Computed values

PET-OMat-S+D3(BJ) (machine-learned potential) gives an ultrathin sheet of SnSSe (two layers, parallel, Se over Sn) an interlayer binding energy of the bilayer of 0.325 J/m^2.

optB88-vdW predicts that an ultrathin sheet of zirconium disulfide (two layers, parallel, S over a deeper S) has an interlayer binding energy of the bilayer of 0.381 J/m^2.

PET-OMat-S+D3(BJ) (machine-learned potential) gives an ultrathin sheet of Bi₂Se₂Te (two layers, parallel, Se over Se) an interlayer binding energy of the bilayer of 0.178 J/m^2.

PBEsol+D3 gives an ultrathin sheet of indium monotelluride (two layers, parallel, Te over a hollow) an interlayer binding energy of the bilayer of 0.324 J/m^2.

PET-OMAD-S+D3(BJ) (machine-learned potential) predicts that an ultrathin sheet of WSTe (two layers, turned 180°, S over W) has an interlayer binding energy of the bilayer of 1.064 J/m^2.

PBE+D3(BJ) predicts that an ultrathin sheet of zirconium monochloride (two layers, parallel, Cl over Cl) has an interlayer binding energy of the bilayer of 0.250 J/m^2.

PBE+D3(BJ) predicts that an ultrathin sheet of gallium(II) sulfide (two layers, turned 180°, S over Ga) has an interlayer binding energy of the bilayer of 0.278 J/m^2.

PBE+D3(BJ) predicts that an ultrathin sheet of ordered In₀.₅Ga₀.₅S₀.₅Se₀.₅ (two layers, parallel, Se over a hollow) has an interlayer binding energy of the bilayer of 0.294 J/m^2.

PBE+D3(BJ) predicts that an ultrathin sheet of Zn₂AsBr (two layers, turned 180°, Br over Br) has an interlayer binding energy of the bilayer of 0.275 J/m^2.

PBE+D3(BJ) gives an ultrathin sheet of ordered In₀.₅Ga₀.₅S (two layers, turned 180°, S over S) an interlayer binding energy of the bilayer of 0.185 J/m^2.

r2SCAN+rVV10 predicts that a sheet of BP (two layers, parallel, B over B) has an interlayer binding energy of the bilayer of 0.176 J/m^2.

r2SCAN+D3(BJ) predicts that an ultrathin sheet of tin diselenide (two layers, parallel, Se over Sn) has an interlayer binding energy of the bilayer of 0.258 J/m^2.

PET-OMat-S+D3(BJ) (machine-learned potential) gives an ultrathin sheet of InSbSe₂Te (two layers, parallel, Te over a deeper Se) an interlayer binding energy of the bilayer of 0.395 J/m^2.

PET-OMat-S+D3(BJ) (machine-learned potential) predicts that an ultrathin sheet of ordered InSe₀.₅S₀.₅ (two layers, turned 180°, Se over S) has an interlayer binding energy of the bilayer of 0.185 J/m^2.

DFT-LDA predicts that an ultrathin sheet of BiSbSe₃ (two layers, parallel, Se over a deeper Se) (remark: doubtful: it includes the strain energy of another functional's geometry) has an interlayer binding energy of the bilayer of 0.286 J/m^2.

PBE+D3(BJ) predicts that an ultrathin sheet of ZrSSe (two layers, turned 180°, Se over S) has an interlayer binding energy of the bilayer of 0.279 J/m^2.